Computed values

Pb₄SeTe₃ (P1̄, #2) by hybrid DFT (HSE06) => calculated width of the largest electronic gap close to EF 1.117 eV, calculated gap between the highest occupied and lowest unoccupied levels 1.117 eV